{"formula": "OH-terminated amorphous HfO2 (6.7 OH nm⁻²)", "case": "reaction HfCl4 → HfCl3* + Cl* at a full inhibitor layer of 2,2,6,6-tetramethyl-3,5-heptanedione (enol) (bound by Hthd + OH* → C11H19O2* + H2O; 1.7 per nm²), less one molecule per cell,, supercell area 1.19 nm², p_gas = 10 Pa", "xc": "transition-state theory on rev-vdW-DF2//r2SCAN+rVV10", "remark": "not checked against measurements; one patch of a glass that a learned potential made; with estimated vibrations", "common logarithm of the forward reaction rate coefficient (per second, from the adsorbed state) at 250 °C": 8.6}
{"formula": "clean ruthenium (0001) surface", "case": "reaction [C2H3O2]* + Hf(OtBu)4 → OtBu* + [C2H3O2]Hf(OtBu)3* (Hf(OtBu)4 = tetrakis(tert-butoxo)hafnium) at a full inhibitor layer of acetic acid (bound by AcOH → C2H3O2* + ½ H2; 7.6 per nm²), supercell area 1.57 nm², p_gas = 10 Pa", "xc": "transition-state theory on optB88-vdW//r2SCAN+rVV10", "remark": "not checked against measurements; a surface atom is drawn up, over an unknown barrier; from a constrained structure, not a true saddle; its electronic state is in doubt; with estimated vibrations", "common logarithm of the forward reaction rate coefficient (per second, from the adsorbed state) at 250 °C": -51.9}
{"formula": "OH-terminated amorphous TiO2 (4.1 OH nm⁻²)", "case": "reaction C4H12NSi* + H2O → C4H13NOSi + H* at a full inhibitor layer of bis(dimethylamino)dimethylsilane (bound by SiMe2(NMe2)2 + H* → SiC4H12N* + C2H7N; 2.0 per nm²), supercell area 1.46 nm², p_gas = 10 Pa", "xc": "transition-state theory on optB88-vdW//r2SCAN+rVV10", "remark": "r2SCAN+rVV10 missed its lab check on layers' densities and losses; one patch of a glass that a learned potential made; with estimated vibrations", "common logarithm of the forward reaction rate coefficient (per second, from the adsorbed state) at 250 °C": 1.3}
{"formula": "methylated a-SiO2 (SiOCH model) with 2.8 Si-CH3 and 1.4 OH per nm²", "case": "reaction O-H* + AlHMe2 → O-AlHMe* + CH4 (AlHMe2 = hydridodimethylaluminium), supercell area 1.45 nm², p_gas = 10 Pa", "xc": "transition-state theory on rev-vdW-DF2//r2SCAN+rVV10", "remark": "this method missed its lab check on sticking probabilities; one patch of a glass that a learned potential made; the slab may have a lower form; with estimated vibrations", "common logarithm of the forward reaction rate coefficient (per second, from the adsorbed state) at 250 °C": 8.5}
{"formula": "TiN (100), bare", "case": "reaction [C5H7O2]* + MoCp2H2 → H* + [C5H7O2]MoH(C5H5)2* (MoCp2H2 = bis(cyclopentadienyl)dihydridomolybdenum) at a full inhibitor layer of acetylacetone (enol) (bound by Hacac → C5H7O2* + ½ H2; 3.4 per nm²), supercell area 1.78 nm², p_gas = 10 Pa", "xc": "transition-state theory on optB88-vdW//r2SCAN+rVV10", "remark": "not checked against measurements; a structure isn't fully relaxed; from a constrained structure, not a true saddle; with estimated vibrations", "common logarithm of the forward reaction rate coefficient (per second, from the adsorbed state) at 250 °C": -45.6}
{"formula": "amorphous Ta2O5 with 4.7 OH per nm²", "case": "reaction MoF6 → MoF5* + F* (with one of the surface's O pulled off it and onto the Mo in the product's settled form), 1.27 nm² cell, gas at 10 Pa", "xc": "transition-state theory on ωB97M-V//r2SCAN+rVV10", "remark": "r2SCAN+rVV10 missed its lab check on sticking probabilities; includes a surface proton's move; one patch of a glass that a learned potential made; the slab has a lower form; with estimated vibrations", "common logarithm of the forward reaction rate coefficient (per second, from the adsorbed state) at 250 °C": 7.4}
{"formula": "OH-terminated amorphous Al2O3 (7.2 OH nm⁻²)", "case": "reaction O-H* + SiHCl3 → O-SiCl3* + H2, supercell area 1.11 nm², p_gas = 10 Pa", "xc": "transition-state theory on ωB97M-V//r2SCAN+rVV10", "remark": "r2SCAN+rVV10 missed its lab check on sticking probabilities; a higher saddle may lie on the way; includes a surface proton's move; one patch of a glass that a learned potential made; other bonds change too; the slab has a lower form; with estimated vibrations", "common logarithm of the forward reaction rate coefficient (per second, from the adsorbed state) at 250 °C": 5.5}
{"formula": "clean tungsten (110) surface", "case": "reaction HfCp(NMe2)3 → Hf(C5H5)(NMe2)2* + NMe2* (HfCp(NMe2)3 = (cyclopentadienyl)tris(dimethylamido)hafnium) at a full inhibitor layer of butylamine (bound by BuNH2 → C4H10N* + ½ H2; 6.1 per nm²), supercell area 1.48 nm², p_gas = 10 Pa", "xc": "transition-state theory on rev-vdW-DF2//r2SCAN+rVV10", "remark": "not checked against measurements; a surface atom is drawn up, over an unknown barrier; from a constrained structure, not a true saddle; with estimated vibrations", "common logarithm of the forward reaction rate coefficient (per second, from the adsorbed state) at 250 °C": -95.6}
{"formula": "m-ZrO2(-111) hydroxylated with 4.5 bridging OH nm⁻²", "case": "reaction [C4H9O]* + Ru(tmm)(CO)3 → [C4H9O]Ru(tmm)(CO)2* + CO (Ru(tmm)(CO)3 = tricarbonyl(trimethylenemethane)ruthenium) at a full inhibitor layer of butanal (bound by butanal + H* → C4H9O*; 3.0 per nm²), less one molecule per cell,, supercell area 1.33 nm², p_gas = 10 Pa", "xc": "transition-state theory on HSE06-D3(BJ)//r2SCAN+rVV10", "remark": "not checked against measurements; an unconfirmed saddle; with estimated vibrations", "common logarithm of the forward reaction rate coefficient (per second, from the adsorbed state) at 250 °C": -7.4}
{"formula": "amorphous Si3N4 with 4.3 NH2 and 4.3 NH per nm²", "case": "reaction N-H* + Ru(tmm)(CO)3 → N-Ru(CO)3(tmm·H)* (Ru(tmm)(CO)3 = tricarbonyl(trimethylenemethane)ruthenium) at a full inhibitor layer of 1,2,4-triazole (bound by triazole + NH2* → C2H2N3* + NH3; 3.4 per nm²), less one molecule per cell,, 1.16 nm² cell, gas at 10 Pa", "xc": "transition-state theory on ωB97M-V//r2SCAN+rVV10", "remark": "not checked against measurements; its edge-sharing tetrahedra may be unusually reactive; one patch of a glass that a learned potential made; the slab has a lower form; with estimated vibrations", "common logarithm of the forward reaction rate coefficient (per second, from the adsorbed state) at 250 °C": -5.6}
{"formula": "Si(100)(2×1) saturated with one OH/H pair per dimer (all OH on one side of the row)", "case": "reaction Si-H* + aniline → Si-NHPh* + H2, supercell area 1.18 nm², p_gas = 10 Pa", "xc": "transition-state theory on ωB97M-V//r2SCAN+rVV10", "remark": "r2SCAN+rVV10 missed its lab check on sticking probabilities; with estimated vibrations", "common logarithm of the forward reaction rate coefficient (per second, from the adsorbed state) at 250 °C": -4.3}
{"formula": "bare Mo(110)", "case": "reaction Mo(CO)6 → Mo(CO)5* + CO* at a full inhibitor layer of butanoic acid (bound by nPrCOOH → C4H7O* + O* + ½ H2; 3.9 per nm²), 1.54 nm² cell, gas at 10 Pa", "xc": "transition-state theory on rev-vdW-DF2//r2SCAN+rVV10", "remark": "not checked against measurements; an unconfirmed saddle; the inhibitors move aside, over an unknown barrier; with estimated vibrations", "common logarithm of the forward reaction rate coefficient (per second, from the adsorbed state) at 250 °C": -9.6}
{"formula": "bare Co(0001)", "case": "reaction MoCp2H2 → C10H11Mo* + H* (by C-H scission; MoCp2H2 = bis(cyclopentadienyl)dihydridomolybdenum), 0.84 nm² cell, gas at 10 Pa", "xc": "transition-state theory on rev-vdW-DF2//r2SCAN+rVV10", "remark": "this method missed its lab check on sticking probabilities; a higher saddle may lie on the way; crowded by its periodic images; the adsorbed molecule has a nearly broken bond; with estimated vibrations", "common logarithm of the forward reaction rate coefficient (per second, from the adsorbed state) at 250 °C": 9.4}
{"formula": "disordered RuO2/Ru(0001) with 3.8 OH nm⁻², a stand-in for ruthenium's native oxide", "case": "reaction [C6H6N]* + Ru(tmm)(CO)3 → [C6H6N]Ru(tmm)(CO)2* + CO (Ru(tmm)(CO)3 = tricarbonyl(trimethylenemethane)ruthenium) at a full inhibitor layer of aniline (bound by aniline + OH* → C6H6N* + H2O; 3.8 per nm²), less one molecule per cell,, supercell area 1.57 nm², p_gas = 10 Pa", "xc": "transition-state theory on optB88-vdW//r2SCAN+rVV10", "remark": "not checked against measurements; a spectator ligand has slipped on or left its metal; from a constrained structure, not a true saddle; its electronic state is in doubt; one patch of a glass that a learned potential made; the true top may be higher; with estimated vibrations", "common logarithm of the forward reaction rate coefficient (per second, from the adsorbed state) at 250 °C": -13.4}
{"formula": "H/Si0.5Ge0.5(100)-(2×1) (two H per dimer, one on each atom)", "case": "reaction Ge-H* + Ge2H6 → Ge-GeH3* + GeH4, supercell area 1.22 nm², p_gas = 10 Pa", "xc": "transition-state theory on optB88-vdW//r2SCAN+rVV10", "remark": "r2SCAN+rVV10 missed its lab check on sticking probabilities; one random arrangement of the alloy; with estimated vibrations", "common logarithm of the forward reaction rate coefficient (per second, from the adsorbed state) at 250 °C": -6.4}
{"formula": "amorphous WO3 with 4.1 OH per nm² (a model of tungsten's native oxide)", "case": "reaction O-[C4H13NSi]* + MoO2Cl2 → O-MoOCl2(O[C4H13NSi])* at a full inhibitor layer of bis(dimethylamino)dimethylsilane (bound by SiMe2(NMe2)2 + 2 H* → SiC4H13N* + C2H7N; 2.0 per nm²), less one molecule per cell,, 1.46 nm² cell, gas at 10 Pa", "xc": "transition-state theory on ωB97M-V//r2SCAN+rVV10", "remark": "not checked against measurements; one patch of a glass that a learned potential made; with estimated vibrations", "common logarithm of the forward reaction rate coefficient (per second, from the adsorbed state) at 400 °C": -0.8}
{"formula": "bare Cu(111)", "case": "reaction HfCpCl3 → HfCl3* + C5H5* (HfCpCl3 = trichloro(cyclopentadienyl)hafnium) at a full inhibitor layer of butanethiol (bound by BuSH → C4H9S* + ½ H2; 6.1 per nm²), 1.48 nm² cell, gas at 10 Pa", "xc": "transition-state theory on optB88-vdW//r2SCAN+rVV10", "remark": "not checked against measurements; a surface atom is drawn up, over an unknown barrier; from a constrained structure, not a true saddle; its electronic state is in doubt; with estimated vibrations", "common logarithm of the forward reaction rate coefficient (per second, from the adsorbed state) at 250 °C": -26.8}
{"formula": "AlN(0001), with NH2 on three in four of the top Al atoms and NH3 on the rest, carrying the product of Mo(CO)6 → Mo(CO)5* + CO", "case": "reaction Mo(CO)5* + H2 → Mo(CO)4(H2)* + CO, supercell area 1.00 nm², p_gas = 10 Pa", "xc": "transition-state theory on ωB97M-V//r2SCAN+rVV10", "remark": "not checked against measurements; a lower path may exist; the ligand could probably leave far faster unaided; the polar slab has an unscreened field; the saddle may be that of another motion", "common logarithm of the forward reaction rate coefficient (per second, from the adsorbed state) at 250 °C": 2.3}
{"formula": "clean platinum (111) surface", "case": "reaction RuCpEt(CO)2 → Ru(C5H5)(CO)2* + Et* (RuCpEt(CO)2 = dicarbonyl(cyclopentadienyl)(ethyl)ruthenium), supercell area 1.07 nm², p_gas = 10 Pa", "xc": "transition-state theory on rev-vdW-DF2//r2SCAN+rVV10", "remark": "this method missed its lab check on sticking probabilities; a lower path may exist; its electronic state is in doubt; with estimated vibrations", "common logarithm of the forward reaction rate coefficient (per second, from the adsorbed state) at 250 °C": 4.0}
{"formula": "amorphous Si2N2O (1.7 NH2/nm², 3.4 OH/nm², 3.4 NH/nm²)", "case": "reaction N-H* + MoCl5 → N-MoCl4* + HCl at a full inhibitor layer of (dimethylamino)trimethylsilane (bound by SiMe3(NMe2) + H* → SiC3H9* + C2H7N; 2.5 per nm²), less one molecule per cell,, supercell area 1.18 nm², p_gas = 10 Pa", "xc": "transition-state theory on optB88-vdW//r2SCAN+rVV10", "remark": "not checked against measurements; its edge-sharing tetrahedra may be unusually reactive; one patch of a glass that a learned potential made; the slab has a lower form; with estimated vibrations", "common logarithm of the forward reaction rate coefficient (per second, from the adsorbed state) at 400 °C": 4.0}